Simulation summary

## free-standing (101) slab of tetragonal (P42/nmc) ZrO₂ with 6 cation layers, Si-doped, 1 Si for Zr per 91 Å² cell, dopants in the second cation plane, bare, 1 × 2 lateral supercell, indexing cell 3.6 × 3.6 × 5.2 Å
r2SCAN+rVV10 results
remark: not checked against measurements; the k-mesh can miss a band edge
ionization energy of the surface near the dopants: 7.17 eV
ionization energy (IE) on the side opposite the dopants: 7.09 eV
EA (surface nearest the dopants): 2.91 eV
electron affinity (EA) at the face farther from the dopants: 2.83 eV
calculated E_g (counting any surface states): 4.26 eV

## clean (110) surface of tungsten, C atom (bonded to H and 2 C, and to W of the surface; C-C 1.50 to 1.52 Å, C-surface W 2.24 Å; one of 2 alike) of intact adsorbed RuCp2, adsorption density 0.88 nm⁻²
r2SCAN ΔSCF on r2SCAN+rVV10 geometries results
remark: not checked against measurements; partly dissociated, with a bond stretched by over 18%
C 1s CLS (reference: C bonded to H, 2 C and Ru in RuCp2 gas, adsorbate-free surface WF added): -1.45 eV
initial-state part of the C 1s shift (relative to C bonded to H, 2 C and Ru in gaseous RuCp2, after adding the adsorbate-free surface's work function): 1.25 eV
final-state (screening) part of the C 1s shift (relative to C bonded to H, 2 C and Ru in gaseous RuCp2, after adding the adsorbate-free surface's work function): -2.70 eV

## an adlayer of RuCp on Al/Ru-terminated RuAl(110), 1.77 nm² cell
rev-vdW-DF2 results
remark: not checked against measurements
mean reaction energy per adsorbate for forming the adlayer from Ru(s), CH₄(g) and H₂(g), at 3.9 nm⁻²: 5.29 eV

## calcium-doped wurtzite Zn₀.₆₇Mg₀.₃₃O (16.7% of cation sites), 0 GPa, Zn₂₄Mg₁₆Ca₈O₄₈ quasirandom supercell, single configuration, one polar domain
HSE06 results
remark: not checked against measurements
C11: 182 GPa
C12: 106 GPa
C13: 96 GPa
C33: 141 GPa
C44: 45 GPa

## amorphous In-Zn oxide (In:Zn = 1:2), In atom (with a share of the trapped electrons; neighbours O at 2.14, 2.20, 2.22, 2.30 and 2.53 Å; nearest metal In at 2.93 Å; 2.17 Å from the defect) at an O vacancy holding one H (charge -1; as H on metal; the missing O was bonded to 2 In and 2 Zn; nearest metals In at 1.9 Å, Zn at 2.1 Å, Zn at 2.1 Å, In at 2.2 Å and Zn at 3.5 Å)
HSE06 on r2SCAN geometries results
remark: such values missed their lab check, which had only other elements; a learned potential made the glass; it may ionize in a larger cell; metals trap two of the electrons, and in HSE06 such forms are almost never as stable as charge +1
quadrupole coupling constant C_Q of ¹¹⁵In: 280 MHz
EFG tensor asymmetry: 0.32

## Al₂O₃(0001) (α phase, bare surface), ligand transfer O* + BF3 → O-BF2* + F*, which hands F to a top Al atom (originally bonded to 3 O), 1.37 nm² surface cell
r2SCAN+rVV10 results
fluorine-aluminum distance in the transition-state geometry, for the bond that forms: 1.68 Å
boron-oxygen distance in the transition-state geometry, for the bond that forms: 1.42 Å
r(B-F) at the TS, bond broken: 2.16 Å
lower bound on the imaginary frequency of the first-order saddle point: 58 cm⁻¹

## amorphous oxide with a metal composition of In:Ga:Zn = 1:4:1, O atom (bonded to 2 In and 2 Ga at 1.92 to 2.28 Å), melt-quench model no. 8, without defects
r2SCAN results
remark: such values missed their lab check; a learned potential made the glass
C_Q(¹⁷O): -1.55 MHz
EFG tensor asymmetry: 0.17

## 8-formula-unit BaTiO₃ perovskite supercell with 2 Sr substituted for Ba and 2 Hf for Ti, one SQS cell, no residual stress, Cm, pseudocubic axes a ≤ b ≤ c, single domain, 0 K, strain held fixed
PBEsol results
remark: the same calculation in r2SCAN+rVV10 missed its lab check; the cell is polar, so this may be a frozen ferroelectric's response
minimum eigenvalue of the total (electronic + ionic) dielectric tensor: 30.0
middle eigenvalue of the static dielectric tensor: 57.2
largest principal static dielectric constant: 59.2

## Rh at the Σ3 (111)[1-10] symmetric tilt grain boundary in bcc Mo, one solute atom per 0.69 nm²
r2SCAN results
remark: this method missed its lab check
ΔE_seg for the most stable segregation site, bulk Mo substitutional reference (negative = attractive): -1.39 eV

## *CH₃CH₂CH₃ → *CH₃CH₂CH₂ + *H on Mo₅Si₃(110) (Si-terminated)
harmonic transition-state theory on optB88-vdW//rev-vdW-DF2 results
remark: the same calculation in rev-vdW-DF2 missed its lab check on barriers
log10(k_f/s⁻¹) at 200 °C: 0.6
log10(k_f/s⁻¹) at 300 °C: 2.5
log10(k_f/s⁻¹) at 400 °C: 3.8
log₁₀(k_−1/s⁻¹), reverse step, per site with θ = 1 for each reacting adsorbate, T = 300 °C: 1.6
log10 of the reaction probability per gas-surface collision at 300 °C: -9.2

## the reaction CH3OH* → CH3O* + H* on Ir(111) precovered with 3.9 CO per nm², 1.03 nm² cell
RPBE//rev-vdW-DF2 results
reverse reaction barrier with respect to separately adsorbed products: 0.44 eV
ΔΔE_TS (covered − clean, each vs. gas phase): 0.37 eV

## the aqueous cleavage of the In-O bond of [In(OH)3-OSi(OH)3]⁻ (a cluster model of a silicate of In) by HCl, 3 further explicit waters, etchant at 1 mol/L, its parts already together, a path on which the metal first binds the new group
ωB97M-V/C-PCM//B3LYP-D4 results
remark: this method missed its lab check; the change with temperature is unreliable; the metal has fewer neighbors than in many solids, so may react far more easily than its film; the metal may hold too few waters; ωB97M-V's barriers on metals are below measured ones; forms with a further bridge, which can be much lower, were left out
log10 of the Eyring rate constant per bond (s⁻¹) at 80 °C and 1 M preassociated etchant: 9.0

## MgF₂ (110), reaction Mg* + 2 F* + Hdmae(g) → Mg vacancy + MgF(dmae)(g) + HF(g) (dmae = 2-dimethylaminoethoxide) at a top Mg atom (originally bonded to 5 F), 1.58 nm² surface cell
HSE06-D3(BJ)//r2SCAN+rVV10 results
remark: r2SCAN+rVV10 missed its lab check on which materials etch
overall reaction energy per removed atom: 5.75 eV

## loss of one H atom from adsorbed Rh(CH₂CHCH₂)(CO)₂ to the Rh(100) surface, leaving Rh(CH₂CHCH)(CO)₂* and H*
r2SCAN+rVV10//rev-vdW-DF2 results
remark: the same calculation in rev-vdW-DF2 missed its lab check; it probably has a faster way to split
activation energy from the adsorbed reactant: 0.34 eV
E_TS relative to the gas-phase reactant: -4.02 eV

## rutile (O₂Ti), Ru_Ti, charge +1, spin 3/2, about D2h symmetry, nucleus: Ti with 6 O at 1.93 to 2.02 Å, 3.59 Å from the atom with the most spin, mean of 4 alike
HSE06 results
remark: hardly checked against measurements for such a metal
principal value of A(⁴⁷Ti) with the smallest magnitude: -0.57 MHz
intermediate-magnitude principal value of the ⁴⁷Ti hyperfine tensor: -0.59 MHz
largest-magnitude principal value of the ⁴⁷Ti hyperfine tensor: -1.09 MHz
core-polarization contribution to the ⁴⁷Ti isotropic hyperfine coupling: 0.07 MHz

## atomic neon (one atom) on freestanding 1L 1H-MoTe₂ with one vacancy in the top Te sublayer, in its physisorption potential well on the upper side
HSE06-D3(BJ) on r2SCAN+rVV10 geometries results
calculated electronic bandgap at the Gamma point (periodic sheet, 62 atoms): 1.37 eV

## otherwise H-covered Si(110), band of the antisymmetric Ge-H stretch of GeH3 bonded to Si (one mode per cell) at the reacting site after the step Ge2H6(g) → GeH3* + GeH3* (at two bonded surface atoms (bare Si and bare Ge)), 1.3 nm² cell
r2SCAN+rVV10 results
remark: the product may have lower forms
vibrational frequency in the harmonic approximation: 2125 cm⁻¹
anharmonic frequency (Morse estimate): 2047 cm⁻¹
ν̃_harm with H replaced by ²H: 1515 cm⁻¹

## orthorhombic NiSi (Pnma), random distribution of Pd on the Ni sublattice, 12.0 defects per 100 lattice sites, i.e. 24% of the Ni sublattice, static lattice, directionally averaged
r2SCAN + Kubo-Greenwood on PBEsol geometries results
remark: the extrapolation to zero broadening is over 20% unsure
residual resistivity ρ_0: 10.6 μΩ cm
residual electrical resistivity normalized by defect concentration: 0.88 μΩ cm per % of sites

## gas-phase dissociative ionization e⁻ + LaCp2(SiH3) → LaCp(SiH3) + Cp⁺ + 2 e⁻
ωB97M-V//ωB97X-D3(BJ) results
remark: not checked against measurements
thermochemical onset at 0 K: 12.87 eV

## A-La₂O₃, Cr_La, M_tot = 1 μ_B at q = +4, M_tot = 0 μ_B at q = +3
DD-r2SCAN results
remark: an unsure charge correction; such values missed their lab check
emission linewidth at 0 K for electron capture by the +4 charge state: 0.46 eV

## reactant complex of the gas-phase reaction MoH2Cp2 + Si(NH2)(OSiH3)3 → MoH(NHSi(OSiH3)3)Cp2 + H2, singlet; second reactant: a molecular model of an amino group on oxide; surface modeled: silicon oxynitride
PBE0-D3(BJ)//ωB97X-D3(BJ) results
remark: not checked against measurements
H_rel (298 K, separated reactants as zero): -39.7 kJ mol⁻¹

## bilayer of GaSe-type Ga2SSe (Se-Ga-Ga-S from the bottom) on ZrS2 midway between AbC AbbA and AbC BccB stacking, stacking sequence read from the bottom up, capital letters denote anions, lattice-matched by strain
HSE06-D3(BJ) on r2SCAN+rVV10 geometries results
remark: not checked against measurements
electrostatic potential step Δφ across the slab (vacuum above minus below): -171.6 mV

## initially bare InP(110), after adsorbing 10.9 Br per nm², 1.47 nm² cell
r2SCAN+rVV10 results
remark: a rebuilt layer, which a real surface needn't reach
Q_Bader (mean, before modification) of surface In that ends up bonded to 1 added Br: 0.94 e
mean atoms-in-molecules (AIM) Bader charge after the modification for surface In having 1 added Br in its coordination shell: 1.09 e
initial mean bond distance to back-bonded P neighbors, intact bonds, for surface In that takes up 1 added Br: 2.565 Å
d_bb(In–P), mean over intact back bonds, after modification, surface In bonded to 1 added Br: 2.585 Å

## SiO₂/GaN(11̄00) interface with a nearby oxygen vacancy, 5.4 Å from interface 1 in a-SiO₂, coordinated by 2 Si
HSE06 results
remark: one site in one model; this method missed its lab check
+2/0 trap level above the GaN valence band edge: 0.90 eV
E_c − E(+2/0), GaN: 2.31 eV
ε(+2/0) − E_VBM, a-SiO₂: 1.96 eV
E_C − E_t (+2/0, a-SiO₂): 5.51 eV